First-principles data

## (010)-oriented Sr2PdZnSi6 surface [Cm], 6.6 Å thick film
DFT-PBE results
nearest-neighbor distance averaged over all atoms: 2.620 angstrom
film thickness (nucleus to nucleus): 4.465 angstrom
minimum atomic pair distance r_min: 2.389 angstrom

## (10-10)-oriented CoAg surface [R-3m], 3.9 Å thick film
DFT-PBE results
nearest-neighbor distance averaged over all atoms: 2.504 angstrom
film thickness (nucleus to nucleus): 2.634 angstrom
minimum atomic pair distance r_min: 2.228 angstrom

## PtTe [R-3m], sheet, 2 layers
PBE+D3(BJ) results
nearest-neighbor distance averaged over all atoms: 2.608 angstrom
height difference Δz between the highest and lowest atoms: 10.53 angstrom
mean interlayer distance: 6.555 angstrom

## (010)-oriented ordered Sc0.5In0.5N surface [C2/m], 6.5 Å thick film
DFT-PBEsol results
nearest-neighbor distance averaged over all atoms: 2.121 angstrom
film thickness (nucleus to nucleus): 4.951 angstrom
minimum atomic pair distance r_min: 2.030 angstrom